Simulation summary

Task: estimate the r2SCAN+rVV10 result for an atomic Br adsorbate on a free-standing single layer of MoS2 (0.72 adsorbates per nm²) (remark: not checked against measurements).
Answer: adsorption energy (negative if bound) -0.72 eV and adsorption energy (against half a free Br2 molecule) 0.45 eV

Task: estimate the r2SCAN+rVV10//rev-vdW-DF2 result for Ti(NH2)Br* → Ti(NH)Br* + H* on N/Ti-terminated TiN(100) (remark: this method puts whole depositions too far uphill).
Answer: reaction energy (each species adsorbed separately) 0.51 eV